DFT results

We ran DFT (PBE) on AuCuSn2 [P-3m1] (-1.5% strain applied along the [1-100] axis) and found that its average DOS within approximately ±0.2 eV of the Fermi level is 0.343 states/eV per atom, its average Fermi velocity is 11.03 10⁵ m/s and its uniaxial normal stress (compression negative) is -0.555 GPa.